HfGeS(100) slab in P4/nmm, 7.2 Å film by DFT (PBEsol) (remark: doubtful) -> density of states within about 0.2 eV of the Fermi energy 0.079 states/eV per atom
Y2RuNi in P4/mmm by DFT (PBEsol) (remark: doubtful) -> density of states within about 0.2 eV of the Fermi energy 0.491 states/eV per atom, average vF 4.075 10⁵ m/s
Zr2Nb, (100) surface slab, about 8 Å thick by DFT (PBEsol) -> density of states within about 0.2 eV of the Fermi energy 1.404 states/eV per atom
Ge3Te4 in R-3m by r2SCAN+rVV10 (remark: doubtful) -> density of states within about 0.2 eV of the Fermi energy 0.493 states/eV per atom